Simulation summary

trigonal In5GaP4Bi2 (P3m1, No. 156) / DFT-LDA / calculated band gap 0.0 eV
half-Heusler NbIrGe (F-43m, No. 216) / r²SCAN+SOC / calculated smallest direct gap 1.392 eV
monoclinic TiPt2S6 (C2/m, No. 12) / rVV10 / energy of formation -0.7 eV per atom
triclinic BaSrN2Cl (P-1, No. 2) / HSE06 hybrid DFT (remark: doubtful: a missing or small moment may come from starting with too little spin, or none) / calculated band gap 0.0 eV
Nb3PtN (Pmmm) / DFT (PBEsol) / lowest optical phonon at the zone centre (negative if imaginary) 83.85 cm⁻¹
trigonal Cs2NaTa3O9 (P-3m1, No. 164) / DFT (PBEsol) / mean electron mass 0.43 electron masses
Cs2SnBr2Cl2I2 (Fmmm) / r²SCAN+D3(BJ)-ATM+SOC / energy of formation -1.6 eV per atom
monoclinic Mg4CdZnSe6 (P2/m, No. 10) / DFT (PBEsol) / lowest optical phonon at the zone centre (negative if imaginary) 46.21 cm⁻¹